Calculated properties

rVV10 run on VHfS3Se in P3m1 finished: lowest Γ-point phonon frequency excluding acoustic modes (imaginary reported as negative) = 27.57 cm-1
DFT-PBEsol run on ZnNbPt2 intermetallic in P4/mmm, on the lattice of MgNbPt2 (remark: doubtful) finished: mean Fermi speed = 6.045 10⁵ m/s